DFT results

| compound | system | method | remark | l = 0 component of the spin population in the atom's PAW augmentation sphere [electrons] | atomic p spin population (PAW sphere) [electrons] |
|---|---|---|---|---|---|
| a-InGaZnO4 (cooling rate 3 K/ps) | O atom (neighbours Ga at 1.83 Å (which has 4 O), In at 2.20 Å (5 O), In at 2.26 Å (6 O), In at 2.42 Å (6 O); 3.34 Å from the defect) at an O vacancy (charge +1; the missing O was bonded to 2 In and 1 Ga; nearest metals In at 2.0 Å, Ga at 2.0 Å, In at 2.1 Å, Ga at 3.3 Å and Zn at 3.5 Å) | r2SCAN | a learned potential made the glass; it may ionize in a larger cell; this form is never the stable one in HSE06 | 0.005 | 0.044 |